First-principles data

Compound & Space group & Case & Theory & Mean distance to the nearest neighbour [Å] & Distance between the film's outermost nuclei [Å] & Shortest distance between two atoms [Å] \\
\hline
Ag₃Au(0001) slab & P6₃/mmc & 4.7 Å film & PBEsol & 2.866 & 2.398 & 2.865 \\